Simulation summary

[r2SCAN+rVV10] distorted cubic TaN(100), bare, with adsorbed BF3, undissociated, 0.65 molecules/nm² (remark: the thin slab distorts; the surface is metastable, as it has a lower form): d_min(F_ads-Ta_surf) = 2.22 Å, d_min(B_ads-N_surf) = 1.50 Å, maximum change in B–F bond length upon adsorption = 0.179 Å